Computed values

crystal & case & functional & volume [Å³/atom] \\
\hline
kesterite-type Cu2ZnGeS4 & biaxially strained by -1.5% in the (110) plane & MACE-MPA-0+D3(BJ) (machine-learned potential) & 18.0 \\